Simulation summary

Q: What does LDA give for Br substituting for S (next to 1 Hf and 2 Zr) in a sheet of HfZrTaS6 (1 in 18) (remark: doubtful: the cells may differ in a second way, such as a distortion that only some of them made, so their differences needn't come from the stated change)?
A: The N(E) within ~0.4 eV of EF is 0.388 states/eV per atom.

Task: estimate the r2SCAN result for a neutral Y vacancy (6-fold site) in Y3Si2 in P4/mbm (30-atom cell).
Answer: N(E) within ~0.4 eV of EF 0.649 states/eV per atom

Task: estimate the BLYP result for Ti4MoWP4 in No. 83.
Answer: N(E) within ~0.4 eV of EF 0.662 states/eV per atom and formation energy referenced to the P4/mbm phases of Ti2WP2 and Ti2MoP2 -0.795 meV atom⁻¹

Q: What does AM05 give for MoCr4Pt in F-43m?
A: The N(E) within ~0.4 eV of EF is 0.960 states/eV per atom.

Q: What does GFN1-xTB (tight binding) give for a neutral Se-on-S antisite in NbMoSSe3 in Pmm2 (24-atom cell)?
A: The N(E) within ~0.4 eV of EF is 0.603 states/eV per atom.

Task: estimate the r2SCAN result for a neutral Al vacancy (next to 6 Al and 6 Cu) in η2-AlCu in C2/m (30-atom cell).
Answer: N(E) within ~0.4 eV of EF 0.225 states/eV per atom

Q: What does PBEsol give for Ge_C in Nb2AuC in No. 194 (1 in 8)?
A: The N(E) within ~0.4 eV of EF is 0.601 states/eV per atom.

Q: What does r2SCAN+D3(BJ)-ATM give for V_Ga^{0} (site 2 of 4) in AgIn2Ga9 in No. 123 (24-atom cell)?
A: The N(E) within ~0.4 eV of EF is 0.371 states/eV per atom.

Q: What does TASK give for Ca8BiSb5 in No. 82?
A: The N(E) within ~0.4 eV of EF is 0.565 states/eV per atom.

Task: estimate the optB88-vdW result for Sn_In in La3In4Ge in No. 140 (1 in 16) (remark: doubtful: the cells may differ in a second way, such as a distortion that only some of them made, so their differences needn't come from the stated change).
Answer: N(E) within ~0.4 eV of EF 0.645 states/eV per atom

Task: estimate the vdW-DF-cx result for Sr2PdCuAs2 in No. 187 (remark: doubtful).
Answer: N(E) within ~0.4 eV of EF 0.270 states/eV per atom

Q: What does HSE06 give for a neutral Sn-on-Ni antisite in Ni3InSnSe2 in R-3m (28-atom cell)?
A: The N(E) within ~0.4 eV of EF is 0.312 states/eV per atom.

Task: estimate the r2SCAN result for a neutral Co vacancy (14-fold site) in FeCo4Ga3 in P4/mmm (32-atom cell) (remark: doubtful).
Answer: N(E) within ~0.4 eV of EF 0.352 states/eV per atom, spin polarisation near the Fermi level 12.52 %, net spin magnetisation per cell 20.85 μB and max. atomic spin moment ms 3.085 μB

Q: What does HSE06 give for a neutral Sc vacancy in La2YSc in Cm (36-atom cell)?
A: The N(E) within ~0.4 eV of EF is 1.137 states/eV per atom.

Q: What does HSE06 give for HfZr7S4 in P-3m1 (middle pair)?
A: The N(E) within ~0.4 eV of EF is 0.346 states/eV per atom.

Task: estimate the HSE03 result for a neutral Mo-on-Ta antisite in Ta2MoRh9 in P4/mmm (48-atom cell).
Answer: N(E) within ~0.4 eV of EF 0.501 states/eV per atom

Q: What does HISS give for Sc2CoAl8 in No. 123?
A: The N(E) within ~0.4 eV of EF is 0.243 states/eV per atom.

Task: estimate the PBEsol result for V_W^{0} (site 1 of 2) in TiTaW2Co12 in No. 38 (32-atom cell).
Answer: N(E) within ~0.4 eV of EF 1.279 states/eV per atom, spin polarisation near the Fermi level -13.64 %, net spin magnetisation per cell 5.205 μB and max. atomic spin moment ms 0.536 μB

Task: estimate the PBEsol result for V_Fe^{0} in Mg2FePd9 in No. 123 (48-atom cell).
Answer: N(E) within ~0.4 eV of EF 0.900 states/eV per atom, spin polarisation near the Fermi level -10.88 %, net spin magnetisation per cell 11.91 μB and max. atomic spin moment ms 3.265 μB

Task: estimate the r2SCAN result for Sc3TiFe8 in R3m (remark: doubtful).
Answer: N(E) within ~0.4 eV of EF 0.519 states/eV per atom, spin polarisation near the Fermi level -22.28 % and max. atomic spin moment ms 2.519 μB

Task: estimate the HISS result for Mn_In (11-fold site) in Ni2In3 in No. 164 (1 in 18) (remark: doubtful: the average over energy may be far from the value at the Fermi level itself, and can even change the other way).
Answer: N(E) within ~0.4 eV of EF 0.259 states/eV per atom

Task: estimate the r2SCAN result for Al_Zn in Sr3CoZnO6 in No. 167 (1 in 4) (remark: doubtful: the run may have ended in a false, metastable or unconverged electronic or spin state).
Answer: N(E) within ~0.4 eV of EF 0.295 states/eV per atom, spin polarisation near the Fermi level -1.08 % and net spin magnetisation per cell 0.706 μB

Task: estimate the EV93 result for Ag substituting for Ir in Ti4MnIr in P4/mmm (1 in 4).
Answer: N(E) within ~0.4 eV of EF 1.161 states/eV per atom, spin polarisation near the Fermi level -18.87 % and max. atomic spin moment ms 0.965 μB

Q: What does PBEsol give for Ga_Sn in CaLa2CSn in No. 10 (1 in 6)?
A: The N(E) within ~0.4 eV of EF is 0.510 states/eV per atom.

Task: estimate the optB88-vdW result for V_Se^{0} (site 1 of 4) in NbWMo2Se8 in No. 44 (24-atom cell) (remark: doubtful: the cells may differ in a second way, such as a distortion that only some of them made, so their differences needn't come from the stated change).
Answer: N(E) within ~0.4 eV of EF 0.167 states/eV per atom

Task: estimate the HSE06 result for Ta2WV3C6 in No. 12.
Answer: N(E) within ~0.4 eV of EF 0.356 states/eV per atom

Task: estimate the PBEsol result for Ti4N3 in I4/mmm.
Answer: N(E) within ~0.4 eV of EF 0.527 states/eV per atom

Task: estimate the PBEsol result for Y_La in La2AuZnSi2 in No. 187 (1 in 8).
Answer: N(E) within ~0.4 eV of EF 0.665 states/eV per atom

Q: What does r2SCAN give for TaV5Nb in No. 2?
A: The N(E) within ~0.4 eV of EF is 1.462 states/eV per atom and the formation energy referenced to the R-3 phases of Ta6Nb and V6Nb is 25.44 meV atom⁻¹.

Q: What does rev-vdW-DF2 give for WNbS4 in No. 187?
A: The N(E) within ~0.4 eV of EF is 0.380 states/eV per atom.

Task: estimate the PBEsol result for V_O^{0} (site 1 of 7) in Ba2Zr6O13 in No. 12 (42-atom cell).
Answer: N(E) within ~0.4 eV of EF 0.150 states/eV per atom

Q: What does rev-vdW-DF2 give for HfRh6Ga in No. 123?
A: The N(E) within ~0.4 eV of EF is 0.896 states/eV per atom.